Simulation summary

PbSi11 (P3m1), substitutional boron on the silicon site (B_{Si}) (site 5 of 11), sublattice concentration 1/44 by GGA-PBE => average DOS within approximately ±0.4 eV of the Fermi level 0.060 states/eV per atom
InAu2Lu (Fm-3m), substitutional lead on the indium site (Pb_{In}), sublattice concentration 1/8 by AM05 (remark: doubtful: it includes the strain energy of another functional's geometry) => substitutional energy 0.72 eV